Computed values

RPBE//r²SCAN+rVV10 run on six-coordinate site of α-AlF3(01-12), reaction Al* + 3 F* + 2 Zn(C2H5)2(g) → Al vacancy + AlF(C2H5)2(g) + 2 ZnF(C2H5)(g) at a top Al atom (originally bonded to 6 F), periodic surface cell, 1.92 nm² in area (remark: r2SCAN+rVV10 missed its lab check on which materials etch) finished: ΔE_overall per atom removed = 4.55 eV
RPBE//r²SCAN+rVV10 run on MgF2(110), reaction Mg* + 2 F* + 2 N2H4(g) → Mg vacancy + MgF2(N2H4)2(g) at a top Mg atom (originally bonded to 5 F), periodic surface cell, 1.58 nm² in area (remark: not checked against measurements) finished: ΔE_overall per atom removed = 2.43 eV
RPBE//r²SCAN+rVV10 run on fivefold site of FeF3(01-12), reaction Fe* + 3 F* + Hhfac(g) → Fe vacancy + FeF2(hfac)(g) + HF(g) at a top Fe atom (originally bonded to 5 F), periodic surface cell, 1.33 nm² in area (remark: r2SCAN+rVV10 missed its lab check on which materials etch) finished: ΔE_overall per atom removed = 2.02 eV
ωB97M-V//r²SCAN+rVV10 run on (111) surface of β-PbF2, reaction Pb* + 2 F* + SiH4(g) → Pb vacancy + PbHF(g) + SiH3F(g) at a top Pb atom (originally bonded to 7 F), periodic surface cell, 1.35 nm² in area (remark: r2SCAN+rVV10 missed its lab check on which materials etch; may include a rearrangement of the surface; the vacancy's form may be peculiar to r2SCAN+rVV10) finished: ΔE_overall per atom removed = 2.90 eV